{"formula": "clean monoclinic ZrO₂(-111) substrate after W(CO)₆ adsorption", "case": "coverage 0.75 × 10¹⁴ cm⁻², molecular state", "xc": "r2SCAN+rVV10", "shortest adsorbate–surface O–Zr distance [Å]": 2.20, "shortest adsorbate–surface C–O distance [Å]": 1.32, "largest change in W-C bond length on adsorption [Å]": 0.170, "largest change in C-O bond length on adsorption [Å]": 0.132}